[MACE-MPA-0+D3(BJ) (machine-learned potential)] rhombohedral CaZn2SO6 (#148) (remark: without LO-TO splitting): highest phonon wavenumber at q = 0 (without LO–TO splitting) = 671 cm^-1
[DFT (PBEsol)] tetragonal niobium diboride (#141): theoretical band gap = 0.00 eV [expt.: NbB2 (phase not stated): band gap = 0 eV (metallic, no gap)]